formula  space group  system  theory  remark  result
Ge  Fd-3m  in compression along [111], other stresses relaxed  r2SCAN  -  stiffness of the softest long-wavelength acoustic wave (at 16% compressive strain) 9.8 GPa
clean Ru(10-10) surface after uptake of 17.4 O atoms/nm²  -  in-plane supercell area: 0.92 nm2  r2SCAN+rVV10  a rebuilt layer, which a real surface needn't reach; r2SCAN+rVV10's magnetism here may be an artefact  number of broken back bonds in the cell 20
wurtzite GaN with Er on 33.3% of the cation sites  -  stress-free, one quasi-random Ga32Er16N48 cell, lowest unconstrained path found for polarization reversal in 48 formula units  HSE06 on r2SCAN+rVV10 geometries  not checked against measurements  switching barrier 53.2 meV per formula unit
otherwise H-covered Si(001)-2×1 with rebonded SB steps  -  reaction C2H2(g) → C2H2* (addition to dangling bonds; one C atom bonds to each site) at two neighbouring rebonded atoms at a step's foot (bare Si and bare Si), 4.73 nm² cell  r2SCAN+rVV10  not checked against measurements  reaction energy (from the separated reactants to the product) -3.35 eV
O-vacancy defect near the interface of an amorphous HfO2 film on amorphous InGa3Zn2O8  -  z = 2.0 Å into a-HfO2 (z = 0 at interface 2), bonding neighbors: 3 Hf  r2SCAN  one site in one model; shallow levels aren't counted; a lower structure may be missing  stable charge across the gap of amorphous InGa3Zn2O8 2 e
the gas-phase dissociative ionization e⁻ + VO(OiPr)3 → VO(OiPr)2 + OiPr⁺ (rearranged) + 2 e⁻  -  -  ωB97M-V//ωB97X-D3(BJ)  not checked against measurements  thermochemical threshold energy at 0 K 9.11 eV
GaN (wurtzite), Sc content 50% of cation sites  -  Ga24Sc24N48 SQS (one configuration), (0001) film strained biaxially by +2%, homogeneous +P to -P or reverse switching through the layered hexagonal structure  r2SCAN+rVV10  -  spontaneous polarization (half the charge switched along c) 81.9 μC/cm²; mean travel of the anions relative to the cations 0.798 Å; effective charge of an anion over its travel -3.24 e
Ca4 H12 Rh3  #229  after r2SCAN structural relaxation  HSE06 + Boltzmann transport with a constant mean free path  the same calculation in r2SCAN missed its lab check; the mean Hall coefficient's sign depends on the scattering that is assumed  ordinary weak-field Hall coefficient at 295 K (negative if electron-like) -0.495 ×10⁻¹⁰ m³/C